Calculated properties

Q: What does SevenNet-l3i5 (machine-learned potential) give for cubic Al1 Cs2 H6 Li1 [Fm-3m]?
A: The volume is 15.2 Å³ per atom.

Task: estimate the DFT-PBE result for orthorhombic Fe1 Ge4 La1 Rh1 [Pnma].
Answer: magnetic moment 0.00 μB per atom